Computed values

LAK run on Rh3TaLi4O8 (R-3m) finished: electronic DOS in a window of about ±0.4 eV centered on the Fermi energy = 0.201 states/eV per atom, spin polarisation near the Fermi level = 99.91 %, highest spin moment of any atom = 0.565 μB
DFT (LDA) run on Pt3Zr2Ba2O8 (I4/mmm) (remark: doubtful) finished: electronic DOS in a window of about ±0.4 eV centered on the Fermi energy = 0.496 states/eV per atom
DFT-PBEsol run on Al8C3Ge3 (C2/m) finished: electronic DOS in a window of about ±0.4 eV centered on the Fermi energy = 0.227 states/eV per atom
DFT (r2SCAN) run on Nb2TaC3 (P-6m2) finished: electronic DOS in a window of about ±0.4 eV centered on the Fermi energy = 0.407 states/eV per atom
DFT (r2SCAN) run on Pb3Sn3C4Ge2 (P3m1), at 4.5 GPa finished: electronic DOS in a window of about ±0.4 eV centered on the Fermi energy = 0.169 states/eV per atom
LDA+U run on TiWZr2O8 (Pm) (remark: doubtful) finished: electronic DOS in a window of about ±0.4 eV centered on the Fermi energy = 0.422 states/eV per atom
DFT-PBE run on ReMoS2Se2 (Pm), under biaxial strain of -1.2% in the (001) plane finished: electronic DOS in a window of about ±0.4 eV centered on the Fermi energy = 0.174 states/eV per atom
DFT (r2SCAN) run on Nb3CrS6 (P6322), under biaxial strain of +1.5% in the (10-10) plane finished: electronic DOS in a window of about ±0.4 eV centered on the Fermi energy = 0.166 states/eV per atom, spin polarisation near the Fermi level = 76.00 %, highest spin moment of any atom = 2.740 μB